DFT results

Formula  Space group  Theory  Remark  Result
K3NdTb2Te6  C2/m  r2SCAN+rVV10  -  electron density of states mass 1.3 m_e; effective density of conduction states at 300 K 3.8e+19 per cm³; distance to the next conduction band 0.23 eV; hole mass 0.53 m_e; hole density of states mass 1.0 m_e; effective density of valence states at 300 K 2.5e+19 per cm³
C13H17BrN2O  P21  r2SCAN+rVV10  -  electron mass (along b) 2.1 m_e; electron mass (at 14° from the normal to the ab plane) 6.3 m_e; electron mass (at 14° from a) 32 m_e
LaYZn2Ge2  P63/mmc  r2SCAN meta-GGA  -  states at the Fermi level 0.42 per eV per atom
GaTi4S8  F-43m  r2SCAN meta-GGA  -  bulk modulus 70 GPa
NdAgSn  P63mc  r2SCAN meta-GGA  -  electrons per atom (filled shells, Sn 5p) 3.2; band centre from the Fermi level (filled shells, Sn 5p) -2.28 eV
Ti4GaC2Sb  P-6m2  r2SCAN meta-GGA  -  mean Bader charge (Ti) 1.51 e; mean Bader charge (Ga) -0.96 e; mean Bader charge (C) -2.09 e; mean Bader charge (Sb) -0.89 e
NiCu2P  R3m  r2SCAN meta-GGA  metallic, and in good metals electrons carry most of the heat  bulk over shear modulus 3.64; longitudinal sound speed 5.26 km/s; transverse sound speed 2.36 km/s; mean sound speed 2.66 km/s; Debye temperature 345 K; minimum lattice thermal conductivity 1.1 W/(m K)
ScHf3Ti2  P-62m  r2SCAN meta-GGA  -  absorption of a small sphere in water (400 to 700 nm) 12 μm²/μm³; absorption of a small sphere in water (700 to 1350 nm) 4.4 μm²/μm³
BaLa2H8  Immm  r2SCAN meta-GGA  -  electron density of states mass 3.4 m_e; effective density of conduction states at 300 K 1.6e+20 per cm³; distance to the next conduction band 1.06 eV; hole mass 0.61 m_e; hole density of states mass 1.1 m_e; effective density of valence states at 300 K 2.7e+19 per cm³
CeAg3Br8  R-3m  r2SCAN+rVV10  -  volume 28.9 Å³/atom
TlLuS2  P63/mmc  r2SCAN+rVV10  -  nearest neighbours (Lu–S) 2.68 Å; nearest neighbours (Tl–S) 3.20 Å
La2ScPt2  P4/mbm  r2SCAN meta-GGA  -  volume 24.9 Å³/atom
NbZn2Ga  P4/mmm  r2SCAN meta-GGA  -  plasma frequency 4.98 eV; rms Fermi velocity 8.42 ×10⁵ m/s; resistivity times mean free path 17.7 ×10⁻¹⁶ Ω m²; lowest plasma frequency 4.84 eV; highest plasma frequency 5.06 eV; resistivity times mean free path along best axis 17.3 ×10⁻¹⁶ Ω m²
Cr3Se2S2  C2/m  r2SCAN meta-GGA  -  elastic constant (C11) 140 GPa; elastic constant (C12) 39.6 GPa; elastic constant (C13) 50.5 GPa; elastic constant (C22) 153 GPa; elastic constant (C23) 56.3 GPa; elastic constant (C33) 127 GPa
YMn2AsN  Cmcm  r2SCAN meta-GGA  -  states at the Fermi level 0.40 per eV per atom
Y2Os2Ge2B  C2/m  r2SCAN meta-GGA  -  states at the Fermi level per eV per atom of its element (Y 4d) 0.53; states at the Fermi level per eV per atom of its element (Os 5d) 0.38; states at the Fermi level per eV per atom of its element (Ge 4s) 0.021; states at the Fermi level per eV per atom of its element (Ge 4p) 0.11; states at the Fermi level per eV per atom of its element (B 2p) 0.13
LuYSi2O7  C2  r2SCAN meta-GGA  -  volume 12.8 Å³/atom
SrLa3Ga2  Pmc21  r2SCAN meta-GGA  -  field gradient Vzz (Sr) 2.65 ×10²¹ V/m²; field gradient's asymmetry (Sr) 0.79; quadrupole coupling size (Sr) 19.6 MHz; highest NQR line (Sr) 3.09 MHz
La3NiIr2Zn3  P-62m  r2SCAN meta-GGA  -  resistivity times mean free path along worst axis 21.4 ×10⁻¹⁶ Ω m²
MnGeTeO6  P312  r2SCAN+U  -  largest spin moment within a sphere 4.35 μB
Ba3GeSe4  Pm  r2SCAN+rVV10  -  calculated least direct gap 1.18 eV
Sc8P3S4  C2/m  r2SCAN meta-GGA  -  bulk modulus 97 GPa
Pt5In  Cmmm  r2SCAN meta-GGA  -  permittivity at 633 nm (ε1) -11; permittivity at 633 nm (ε2) 28
Cu3SnSe3S  Cm  r2SCAN meta-GGA  -  bulk modulus 71 GPa